| formula | symmetry | system | theory | result |
|---|---|---|---|---|
| Pd3As2S8 | #164 | - | r2SCAN+rVV10 shifted to the HSE06 gap | ordinary-ray index of refraction at a wavelength of 589 nm 2.97; refractive index along the c axis at 589 nm 3.19 |
| SrMg14NiO16 | P4/mmm | - | r2SCAN+U | largest local spin moment inside an integration sphere 1.68 Bohr magnetons |
| YbVO3 | #2 | - | r2SCAN+U | d ln μ/d ln V of the magnetic moment μ 0.22; inverse volume compressibility 197 GPa |
| SrNbRuAs2 | #119 | 99Ru Mössbauer resonance | r2SCAN | ruthenium isomer shift referenced to metallic ruthenium -0.50 mm/s; Ru quadrupole coupling constant 0.68 mm/s; principal EFG component Vzz at the Ru site 8.80 ×10²¹ V/m²; (Vxx − Vyy)/Vzz at the Ru site 0.00 |
| In2Te2S | #109 | - | r2SCAN+rVV10 shifted to the HSE06 gap | ordinary-ray index of refraction at a wavelength of 589 nm 2.99; refractive index along the c axis at 589 nm 2.69 |
| La2AgGa | #225 | - | r2SCAN | V/N 28 Å³/atom |
| La2PtAl6 | #164 | - | r2SCAN | V/N 21 Å³/atom |
| SrGa2Te2Se2 | #66 | - | r2SCAN+rVV10 | elastic constant C11 85.4 GPa; elastic constant C12 17.8 GPa; elastic constant C13 17.7 GPa; elastic constant C22 55.1 GPa; elastic constant C23 13.8 GPa; elastic constant C33 54.0 GPa |
| HfFe4Pd | #216 | - | r2SCAN+SOC | magnetization due to electron spin 1.34 T |
| K2Zn2Te2S | #12 | - | r2SCAN+rVV10 | formation energy from the elements -1.0 eV/atom |
| WMo14Al | #123 | - | r2SCAN | W 5d PDOS at EF (states/eV/W atom) 0.26; Mo 4d PDOS at EF (states/eV/Mo atom) 0.45; Al 3p PDOS at EF (states/eV/Al atom) 0.17 |
| Mn2Pd3Al | #10 | - | r2SCAN | ⟨V_Bader⟩(Mn) 11.4 Å^3; ⟨V_Bader⟩(Pd) 19.2 Å^3; ⟨V_Bader⟩(Al) 7.0 Å^3 |
| KMnTc2O8 | #164 | - | r2SCAN | μ_0M_s 0.23 T; spin polarization of the density of states at the Fermi level -100 % |
| MgVAsO6 | #163 | - | r2SCAN | number of electrons in occupied 3d states per V atom 2.8; occupied V 3d band center relative to the valence band maximum -3.47 eV; number of electrons in occupied 4s states per As atom 0.6; occupied As 4s band center relative to the valence band maximum -8.96 eV; number of electrons in occupied 4p states per As atom 1.1; occupied As 4p band center relative to the valence band maximum -5.42 eV |
| Sc7Ni3 | #186 | - | r2SCAN | maximum ρλ over the transport axes 31.8 ×10⁻¹⁶ Ω m²; current spin polarisation P 13 % |
| SrZnSi2 | #63 | - | r2SCAN | V/N 21 Å³/atom |